r²SCAN+rVV10 gives the reaction [C3H4F3S]* + MoO2Cl2 → Cl* + [C3H4F3S]MoO2Cl at a full inhibitor layer of CF3C2H4SH (bound by CF3C2H4SH + OH* → C3H4SF3* + H2O; 2.7 per nm²), less one molecule per cell, on a-Al<sub>2</sub>O<sub>3</sub> (7.2 OH/nm²) (1.11 nm² cell) (remark: not checked against measurements; an unconfirmed saddle; one patch of a glass that a learned potential made; other bonds change too; the slab has a lower form) a transition-state energy relative to the separated reactants of -1.03 eV and a reaction barrier from the adsorbed state of 0.36 eV.
HSE06-D3(BJ)//r²SCAN+rVV10 gives the reaction O-H* + Ru(tmm)(CO)3 → O-Ru(CO)3(tmm·H)* (Ru(tmm)(CO)3 = tricarbonyl(trimethylenemethane)ruthenium) at a full inhibitor layer of 1,3-dimethylimidazol-2-ylidene (bound by IMe + H* → C5H9N2*; 0.7 per nm²) on amorphous SiO2 with 4.1 OH per nm² (1.45 nm² cell) (remark: not checked against measurements; one patch of a glass that a learned potential made; the slab has a lower form) a transition-state energy relative to the separated reactants of 0.62 eV, a reaction barrier from the adsorbed state of 1.35 eV, an inhibitor-induced shift in transition-state energy (inhibited minus uninhibited surface, each at its best site) of 0.50 eV and a ΔE, separated reactants → adsorbed products of -0.50 eV.
rev-vdW-DF2//r²SCAN+rVV10 gives the reaction RuCp2 → C10H9Ru* + H* (by C-H scission; RuCp2 = bis(cyclopentadienyl)ruthenium) at a full inhibitor layer of acetylacetone (enol) (bound by Hacac → C5H7O2* + ½ H2; 2.5 per nm²) on bare Ru(0001) (1.57 nm² cell) (remark: not checked against measurements; the inhibitors move aside, over an unknown barrier) a transition-state energy relative to the separated reactants of 0.78 eV, a reaction barrier from the adsorbed state of 1.49 eV, an inhibitor-induced shift in transition-state energy (inhibited minus uninhibited surface, each at its best site) of 2.50 eV and a ΔE, separated reactants → adsorbed products of 0.47 eV.
r²SCAN+rVV10 predicts that the reaction O-H* + MoCl5 → O-MoCl4* + HCl at a full inhibitor layer of aniline (bound by aniline + OH* → C6H6N* + H2O; 4.2 per nm²) on a-HfO<sub>2</sub> (6.7 OH/nm²) (1.19 nm² cell) (remark: not checked against measurements; one patch of a glass that a learned potential made) has a transition-state energy relative to the separated reactants of 1.63 eV, an inhibitor-induced shift in transition-state energy (inhibited minus uninhibited surface, each at its best site) of 3.57 eV, a ΔE, separated reactants → adsorbed products of 0.13 eV and a ΔE<sub>rxn</sub> (separated reactants → separated products) of 0.56 eV.
optB88-vdW//r²SCAN+rVV10 gives the reaction N-H* + MoO2Cl2 → N-MoO2Cl* + HCl at a full inhibitor layer of HCOOH (bound by HCOOH + NH2* → CHO2* + NH3; 4.3 per nm²) on a-Si<sub>3</sub>N<sub>4</sub> surface bearing 4.3 NH<sub>2</sub> groups and 4.3 NH groups per nm² (1.16 nm² cell) (remark: not checked against measurements; an unconfirmed saddle; its edge-sharing tetrahedra may be unusually reactive; one patch of a glass that a learned potential made; the slab has a lower form) a transition-state energy relative to the separated reactants of 0.19 eV and a reaction barrier from the adsorbed state of 1.14 eV.
r²SCAN+rVV10 gives the reaction C5HF6O2* + H2 → Hhfac + H* at a full inhibitor layer of hexafluoroacetylacetone (enol) (bound by Hhfac → C5HO2F6* + ½ H2; 2.0 per nm²) on clean (110) facet of W (1.48 nm² cell) (remark: this method missed its lab check on layers' densities and losses) a transition-state energy relative to the separated reactants of 0.74 eV, a greatest barrier out of a local minimum on the reaction path of 2.25 eV, a ΔE, separated reactants → adsorbed products of 0.21 eV, a ΔE<sub>rxn</sub> (separated reactants → separated products) of 3.64 eV and an energy required to desorb the gaseous product of 3.43 eV.
optB88-vdW//r²SCAN+rVV10 predicts that the reaction [C2H5S]* + Ru(EtCp)2 → EtCp* + [C2H5S]Ru(EtCp) (Ru(EtCp)2 = bis(ethylcyclopentadienyl)ruthenium) at a full inhibitor layer of ethanethiol (bound by EtSH → C2H5S* + ½ H2; 6.1 per nm²) on bare Cu(111) (1.48 nm² cell) (remark: not checked against measurements; a higher saddle may lie on the way; a surface atom is drawn up, over an unknown barrier; an inhibitor lifts off the surface, over an unknown barrier; from a constrained structure, not a true saddle) has a transition-state energy relative to the separated reactants of 2.94 eV and a reaction barrier from the adsorbed state of 3.56 eV.
optB88-vdW//r²SCAN+rVV10 predicts that the reaction [C2F3O2]* + Ru(tmm)(CO)3 → [C2F3O2]Ru(tmm)(CO)2* + CO (Ru(tmm)(CO)3 = tricarbonyl(trimethylenemethane)ruthenium) at a full inhibitor layer of CF3COOH (bound by CF3COOH → C2O2F3* + ½ H2; 5.6 per nm²), less one molecule per cell, on bare TiN(100) surface (1.78 nm² cell) (remark: not checked against measurements; from a constrained structure, not a true saddle) has a transition-state energy relative to the separated reactants of 4.55 eV.